Within PBEsol, HfAuAl in P6$_{3}$/mmc, hexagonal is found to have a V/N of 18 Å³/atom.
Within PBEsol, Y2In2Se3S3 in P1 is found to have a V/N of 25 Å³/atom.
RuCu$_{4}$Al$_{5}$ in P4/mmm, tetragonal was studied in r²SCAN+rVV10, where its D(E) averaged from about 0.2 eV below to about 0.2 eV above E$_{F}$ equals 0.185 states/eV per atom.
Within DSH+SOC, Pb$_{2}$Cd$_{2}$S$_{3}$Se in R-3m, rhombohedral ([1-100]–[0001] shear strain: +3.6%) is found to have a theoretical bandgap energy of 0.8 eV.
Sr3Ga2SnPb in Imm2 (on the lattice of Sr3Ga2SnGe) was studied in PET-OMAD-S (machine-learned potential), where its lowest q = 0 optical phonon frequency ν$_{opt}$ (minus sign if imaginary) equals 30.46 cm⁻¹.
ordered AlP$_{0.75}$As$_{0.25}$ in Pmm2, orthorhombic was studied in r2SCAN, where its crystallographic density D$_{x}$ equals 2.712 g/cm^3, its average nearest-neighbor distance ⟨d$_{NN}$⟩ equals 2.382 Å, its lattice parameter a equals 3.909 Å, its length of lattice vector b equals 7.818 Å, its unit-cell edge length c equals 5.525 Å and its ⟨d$_{NN}$⟩ (Al site, 4-fold coordination) equals 2.394 Å.
Within r2SCAN, Pb$_{2}$MgS$_{2}$Se in P-3m1, trigonal is found to have a lowest q = 0 optical phonon frequency ν$_{opt}$ (minus sign if imaginary) of 47.10 cm⁻¹, an average κ$_{L}$ at 300 K of 0.872 W/m-K, an in-plane (⊥ c) lattice thermal conductivity at 300 K of 0.858 W/m-K, a c-axis lattice thermal conductivity at 300 K of 0.900 W/m-K and a direction-averaged lattice contribution to the thermal conductivity at 300 K with every element isotopically pure of 0.873 W/m-K.
Within r2SCAN, OsInOCl4 in C2/m is found to have a D(E) averaged from about 0.2 eV below to about 0.2 eV above E$_{F}$ of 0.308 states/eV per atom.
Within TASK, HfSiC$_{2}$ in Pmc2$_{1}$, orthorhombic (remark: doubtful) is found to have an effective mass of electrons of 0.66 mₑ.
Within PET-OMat-S (machine-learned potential), Nb4SiCN2 in Pmm2 is found to have a V/N of 13 Å³/atom.
Within PBEsol, ordered Nb$_{0.25}$Ta$_{0.75}$ in P4/mmm, tetragonal is found to have a Debye temperature (elastic) of 258.4 K. As measured, Nb0.25Ta0.75 (alloy, Im-3m) has a Debye temperature of 260 K.
L10 manganese aluminum was studied in r2SCAN (remark: without LO-TO splitting), where its highest-frequency Γ mode without LO–TO splitting equals 326 cm⁻¹.
Within HSE06, Rb$_{2}$In$_{2}$SiGe$_{3}$O$_{12}$ in P1, triclinic is found to have a theoretical bandgap energy of 4.4 eV.
Ti2Rh in I4/mmm (-2% uniaxial strain along [001]) was studied in r2SCAN, where its V/N equals 15 Å³/atom.
Within PBEsol, tetragonal perovskite SRO in I4/mcm, tetragonal ((110) biaxial strain, ε = -1%) is found to have a lowest q = 0 optical phonon frequency ν$_{opt}$ (minus sign if imaginary) of -74.07 cm⁻¹.
KBiSSe in R3m, rhombohedral was studied in PBEsol, where its bulk modulus equals 38 GPa.
ordered In$_{1.5}$Ga$_{0.5}$O$_{3}$ in R3, rhombohedral was studied in LDA, where its V/N equals 12 Å³/atom.
Within LDA, WSnS$_{2}$Se$_{2}$ in P-6m2, hexagonal is found to have a V/N of 20 Å³/atom.
Ba$_{2}$GaSn in Amm2, orthorhombic was studied in PBEsol, where its E$_{form}$ equals -0.6 eV per atom.
Cs$_{2}$NiF$_{5}$ in P4/mmm, tetragonal was studied in HSE06, where its theoretical bandgap energy equals 3.7 eV.
Within PBEsol, K2AgSb in Cmcm is found to have an E$_{form}$ of -0.4 eV per atom.
Cs$_{4}$TlF$_{5}$ in I4, tetragonal was studied in r²SCAN+D4, where its E$_{form}$ equals -2.7 eV per atom.
Within r2SCAN, NiCo2Ge2 in P3m1 is found to have a V/N of 13 Å³/atom.
L21 YPd$_{2}$In was studied in BLYP, where its D(E) averaged from about 0.2 eV below to about 0.2 eV above E$_{F}$ equals 0.553 states/eV per atom and its average electron speed at the Fermi level equals 6.573 10⁵ m/s.